monoclinic hafnium oxide in No. 14, Au on the Hf site (Au$_\text{Hf}$), charge +2, spin 1/2, about C1 symmetry, nucleus: Hf with 7 O at 2.02 to 2.24 Å, 2.15 Å from the atom with the most spin
functional: DD-PBE0 on HSE06 geometries
remark: the isotropic part lacks core polarization
¹⁷⁷Hf isotropic hyperfine parameter a$_{iso}$: -17.7 MHz
axial part (A∥ − A$_{iso}$)/2 of the ¹⁷⁷Hf hyperfine tensor: -0.61 MHz

HZO in No. 7, O–O complex (O$_\text{i}$–O$_\text{i}$), polar orthorhombic phase, Hf and Zr in alternate (001) planes, charge -1, spin 1/2, about C1 symmetry, nucleus: Hf with 8 O at 2.03 to 2.31 Å, 4.31 Å from the atom with the most spin
functional: HSE06
remark: this charge is never the stable one; the isotropic part lacks core polarization
¹⁷⁷Hf isotropic hyperfine parameter a$_{iso}$: 9.40 MHz
axial part (A∥ − A$_{iso}$)/2 of the ¹⁷⁷Hf hyperfine tensor: 3.91 MHz

zircon-type hafnium silicate, Hf vacancy defect (Vac$_\text{Hf}$), charge -3, spin 1/2, about Cs symmetry, nucleus: Hf with 8 O at 1.96 to 2.36 Å, 2.35 Å from the atom with the most spin
functional: r2SCAN on HSE06 geometries
remark: this charge is never the stable one; the isotropic part lacks core polarization
¹⁷⁷Hf isotropic hyperfine parameter a$_{iso}$: -12.2 MHz
axial part (A∥ − A$_{iso}$)/2 of the ¹⁷⁷Hf hyperfine tensor: -0.52 MHz